Calculated properties

DFT (r2SCAN) predicts that BaTiP₂ in P4/nmm has a density of 4.00 g/cm³, a decomposition energy (negative if stable) of 23 meV/atom, an atomisation energy per atom of 4.63 eV per atom and a DOS(E_F) of 0.07 per eV per atom.
r2SCAN+rVV10 predicts that K₂Na₆ThTe₆ in R3̄ has a density of 3.98 g/cm³, a decomposition energy (negative if stable) of 17 meV/atom and an atomisation energy per atom of 3.23 eV per atom.